{"formula": "CoTeMoO6", "case": "neutral Co monovacancy (V_Co) in a sheet, supercell of 36 atoms", "xc": "DFT-r2SCAN", "remark": "not the ground state; doubtful", "electron affinity [eV]": 7.4}
{"formula": "trigonal BiZnSrH (11-20)", "sg": "#156", "case": "slab thickness = 11.2 Å", "xc": "r2SCAN+D4", "electron affinity [eV]": 3.0}